Computed values

PBEsol gives a neutral P vacancy in Li6PO5Br (F-43m) (52-atom cell) a net spin magnetisation per cell of 5 μB and a maximum spin magnetic moment on a single atom of 1.100 μB.
HSE06 gives a neutral W vacancy (site 2 of 2) in NbW4CrN6 (P-6m2) (48-atom cell) (remark: not the ground state) a N(E) within ~0.4 eV of EF of 0.318 states/eV per atom, a spin polarization near EF of -3.06 %, a net spin magnetisation per cell of 11.1 μB and a maximum spin magnetic moment on a single atom of 2.683 μB.